Calculated properties

| Formula | Space group | Theory | Reflectance at 450 nm [%] | Reflectance at 550 nm [%] | Reflectance at 633 nm [%] | Reflectance at 650 nm [%] |
|---|---|---|---|---|---|---|
| hexagonal MnPdCu6 | P-6m2 | r²SCAN | 58 | 61 | 60 | 60 |
| orthorhombic Sr3Pd3Sb | Cmcm | r²SCAN | 42 | 44 | 46 | 46 |